DFT results

compound	system	method	remark	result
germanium-doped c-BN (F-43m) (Ge on 1.56% of N sites, 1.3×10²¹ Ge atoms per cm³)	neutral dopants in a periodic supercell, lattice constants fixed at the undoped r2SCAN values, 3m site symmetry, without SOC	TASK on r2SCAN geometries	not checked against measurements; another form is close in energy, and other methods may prefer it	calculated mean position of the lowest impurity band in the majority spin channel within the gap above E_VBM 1.55 eV; calculated onset of the lowest majority-spin impurity band in the gap relative to E_VBM 1.36 eV; calculated lowest majority-spin in-gap IB top above the VBM 1.94 eV; filling fraction of the lowest in-gap impurity band in the majority spin channel 100 %; percentage of the lowest majority-spin impurity band in the gap residing on Ge 34 %; projection onto Ge's neighbours of the lowest-lying spin-majority in-gap impurity band 27 %
heavily indium-doped 3C-SiC (F-43m, doping concentration 3.0×10²¹ cm⁻³, 6.25% C-site substitution)	regularly spaced neutral dopants, constrained to the pristine r2SCAN cell, no SO coupling	TASK on r2SCAN geometries	not checked against measurements; the valence band edge is ill-defined	calculated mean position of the lowest impurity band in the majority spin channel within the gap above E_VBM 1.15 eV; calculated onset of the lowest majority-spin impurity band in the gap relative to E_VBM 0.92 eV; calculated lowest majority-spin in-gap IB top above the VBM 1.67 eV; filling fraction of the lowest in-gap impurity band in the majority spin channel 100 %; percentage of the lowest majority-spin impurity band in the gap residing on In 31 %; projection onto In's neighbours of the lowest-lying spin-majority in-gap impurity band 26 %